When MgNiGe (Pnma) is calculated with r2SCAN+SOC (remark: not checked against measurements), the areal ballistic conductance for transport normal to the (001) plane is 0.493 ×10¹⁵ S/m², the areal ballistic conductance for transport normal to the (100) plane is 0.406 ×10¹⁵ S/m², the areal ballistic conductance for transport normal to the (010) plane is 0.655 ×10¹⁵ S/m², the areal ballistic conductance for transport normal to the (110) plane is 0.597 ×10¹⁵ S/m², the areal ballistic conductance for transport normal to the (101) plane is 0.470 ×10¹⁵ S/m² and the areal ballistic conductance for transport normal to the (011) plane is 0.636 ×10¹⁵ S/m².

We ran HSE06 on D022 HfGa3 (I4/mmm) (remark: not checked against measurements) and found that its areal ballistic conductance for transport normal to the (001) plane is 0.457 ×10¹⁵ S/m², its areal ballistic conductance for transport normal to the (100) plane is 0.523 ×10¹⁵ S/m², its areal ballistic conductance for transport normal to the (110) plane is 0.479 ×10¹⁵ S/m², its areal ballistic conductance for transport normal to the (101) plane is 0.521 ×10¹⁵ S/m², its areal ballistic conductance for transport normal to the (111) plane is 0.482 ×10¹⁵ S/m² and its orientation-averaged ballistic conductance per unit area is 0.495 ×10¹⁵ S/m².

We ran GGA-PBEsol on intermetallic LuNiSn$_4$ (Cmmm, No. 65) (crystal structure from r2SCAN, cell edges a, c, b in order of increasing length) and found that its areal ballistic conductance for transport normal to the (111) plane is 0.455 ×10¹⁵ S/m².

When Pd5InSe (P4/mmm) (r2SCAN structure) is calculated with LAK, the areal ballistic conductance for transport normal to the (001) plane is 0.307 ×10¹⁵ S/m², the areal ballistic conductance for transport normal to the (100) plane is 0.311 ×10¹⁵ S/m², the areal ballistic conductance for transport normal to the (110) plane is 0.356 ×10¹⁵ S/m², the areal ballistic conductance for transport normal to the (101) plane is 0.339 ×10¹⁵ S/m² and the areal ballistic conductance for transport normal to the (111) plane is 0.365 ×10¹⁵ S/m².

When zirconium lead telluride (Zr$_5$Pb$_3$Te) (P6$_3$/mcm, No. 193) (DFT-r2SCAN optimised crystal structure) is calculated with r²SCAN, the areal ballistic conductance for transport normal to the (0001) plane is 0.210 ×10¹⁵ S/m², the areal ballistic conductance for transport normal to the (10-10) plane is 0.144 ×10¹⁵ S/m², the areal ballistic conductance for transport normal to the (11-20) plane is 0.146 ×10¹⁵ S/m² and the areal ballistic conductance for transport normal to the (10-11) plane is 0.191 ×10¹⁵ S/m².

We ran r²SCAN on palladium zinc phosphide (Pd$_5$ZnP) (P4/mmm, No. 123) (remark: not checked against measurements) and found that its areal ballistic conductance for transport normal to the (001) plane is 0.548 ×10¹⁵ S/m², its areal ballistic conductance for transport normal to the (100) plane is 0.419 ×10¹⁵ S/m², its areal ballistic conductance for transport normal to the (110) plane is 0.460 ×10¹⁵ S/m², its areal ballistic conductance for transport normal to the (101) plane is 0.484 ×10¹⁵ S/m², its areal ballistic conductance for transport normal to the (111) plane is 0.485 ×10¹⁵ S/m² and its orientation-averaged ballistic conductance per unit area is 0.492 ×10¹⁵ S/m².

We ran TASK on C49-titanium disilicide (remark: not checked against measurements) and found that its areal ballistic conductance for transport normal to the (001) plane is 0.380 ×10¹⁵ S/m², its areal ballistic conductance for transport normal to the (100) plane is 0.359 ×10¹⁵ S/m², its areal ballistic conductance for transport normal to the (010) plane is 0.209 ×10¹⁵ S/m², its areal ballistic conductance for transport normal to the (110) plane is 0.353 ×10¹⁵ S/m², its areal ballistic conductance for transport normal to the (101) plane is 0.379 ×10¹⁵ S/m² and its areal ballistic conductance for transport normal to the (011) plane is 0.373 ×10¹⁵ S/m².

We ran r2SCAN+SOC on lanthanum ruthenium silicide (LaRuSi$_3$) (I4mm, No. 107) (DFT-r2SCAN optimised crystal structure) and found that its areal ballistic conductance for transport normal to the (001) plane is 0.527 ×10¹⁵ S/m², its areal ballistic conductance for transport normal to the (100) plane is 0.392 ×10¹⁵ S/m², its areal ballistic conductance for transport normal to the (110) plane is 0.376 ×10¹⁵ S/m², its areal ballistic conductance for transport normal to the (101) plane is 0.420 ×10¹⁵ S/m² and its areal ballistic conductance for transport normal to the (111) plane is 0.394 ×10¹⁵ S/m².

When bcc niobium metal is calculated with r²SCAN (remark: not checked against measurements), the areal ballistic conductance for transport normal to the (001) plane is 1.93 ×10¹⁵ S/m², the areal ballistic conductance for transport normal to the (110) plane is 1.87 ×10¹⁵ S/m², the areal ballistic conductance for transport normal to the (111) plane is 1.88 ×10¹⁵ S/m² and the orientation-averaged ballistic conductance per unit area is 1.89 ×10¹⁵ S/m².

When CaIr2B2 (Fddd) (r2SCAN structure, axes a < b < c) is calculated with GGA-PBEsol, the areal ballistic conductance for transport normal to the (111) plane is 0.188 ×10¹⁵ S/m².

When CaIr2Ge2 (I4/mmm) (r2SCAN structure) is calculated with HSE06, the areal ballistic conductance for transport normal to the (001) plane is 0.478 ×10¹⁵ S/m², the areal ballistic conductance for transport normal to the (100) plane is 0.355 ×10¹⁵ S/m², the areal ballistic conductance for transport normal to the (110) plane is 0.339 ×10¹⁵ S/m², the areal ballistic conductance for transport normal to the (101) plane is 0.376 ×10¹⁵ S/m² and the areal ballistic conductance for transport normal to the (111) plane is 0.350 ×10¹⁵ S/m².

When CoPdP (P4/nmm) (r2SCAN structure) is calculated with GGA-PBEsol, the areal ballistic conductance for transport normal to the (001) plane is 0.223 ×10¹⁵ S/m², the areal ballistic conductance for transport normal to the (100) plane is 0.223 ×10¹⁵ S/m², the areal ballistic conductance for transport normal to the (110) plane is 0.218 ×10¹⁵ S/m², the areal ballistic conductance for transport normal to the (101) plane is 0.226 ×10¹⁵ S/m² and the areal ballistic conductance for transport normal to the (111) plane is 0.218 ×10¹⁵ S/m².